Simulation summary

With r2SCAN+rVV10, we obtain for RbMgScS3 in Cmcm a net magnetization of 0.0 μB/atom.
Calculations on Mo₃N₄ in R3̄m with r²SCAN yield a net magnetization of 0.0 μB/atom.
With r2SCAN+rVV10, we obtain for Cu₂Pd₃Te₄ in P2₁/c a net magnetization of 0.0 μB/atom.
With r²SCAN, we obtain for GdIn₂O₄ in P6₃cm a net magnetization of 0.0 μB/atom.
With r2SCAN+rVV10, we obtain for Bi2Sb2S3 in R-3m a net magnetization of 0.0 μB/atom.
With HSEsol, we obtain for Ba₃In₂P₄ in C2/c a net magnetization of 0.0 μB/atom.
With r²SCAN, we obtain for LaYb₂N₃ in P2₁/m (remark: the magnetic order is undecided) a net magnetization of 0.0 μB/atom.
Calculations on Co₂PdIn₂ in I4/mmm with r²SCAN yield a net magnetization of 0.0 μB/atom.
With r2SCAN+rVV10, we obtain for La₄NiSb₅ in P4/nmm a net magnetization of 0.0 μB/atom.
With optB86b-vdW, we obtain for rhombohedral BiAlO₃ in R3c a net magnetization of 0.0 μB/atom.
Calculations on LaTi₄Sb₁₂ in Im3̄ with r²SCAN (remark: the magnetic order is undecided) yield a net magnetization of 0.1 μB/atom.
Calculations on Mn₂FeCo in P4mm with r²SCAN yield a net magnetization of 0.7 μB/atom.
With r2SCAN+U, we obtain for Ba8Mn3Os4WO24 in Pm-3m a net magnetization of 0.2 μB/atom.
Calculations on Ca2YP in Ibam with r²SCAN yield a net magnetization of 0.1 μB/atom.
With r2SCAN+rVV10, we obtain for CuAu₂GeP₂ in P2₁/c a net magnetization of 0.0 μB/atom.
With r2SCAN+rVV10, we obtain for InSnSiN₃ in Pm a net magnetization of 0.0 μB/atom.
With GGA-PBEsol, we obtain for Cr₄Tc₂NiAl₂B₆ in Cmmm a net magnetization of 0.0 μB/atom.
Calculations on YInW₂N₆ in P2₁/m with r2SCAN+rVV10 yield a net magnetization of 0.0 μB/atom.
Calculations on Ti₃Mn₅Al in C2/m with r²SCAN (remark: the magnetic order is undecided) yield a net magnetization of 0.3 μB/atom.
Calculations on Cu2Hg2SnSe5 in C2 with r²SCAN yield a net magnetization of 0.0 μB/atom.
Calculations on BaTa₅Ni₃ in Cmme with r²SCAN (remark: the magnetic order is undecided) yield a net magnetization of 0.0 μB/atom.
With r2SCAN+rVV10, we obtain for Tl₂Se in P6₃/mmc a net magnetization of 0.0 μB/atom.
Calculations on Ba₂HgAs₂ in Cmc2₁ with r2SCAN+rVV10 yield a net magnetization of 0.0 μB/atom.
With r2SCAN+rVV10, we obtain for BiRhRuO6 in P4mm a net magnetization of 0.2 μB/atom.